Calculations on GaIn2N3 in P-3m1 (under 20 GPa) with HSE06 yield a calculated E_gap of 2.2 eV.

With BLYP, we obtain for Mg5O6V in C2/m a calculated E_gap of 0.9 eV.

Calculations on LaPt2Y in Amm2 ((001) biaxial strain, ε = +1.6%) with HSE06 yield a calculated E_gap of 0.0 eV.

With MVS, we obtain for GeMgO8Sb2 in C2/m a calculated E_gap of 1.7 eV.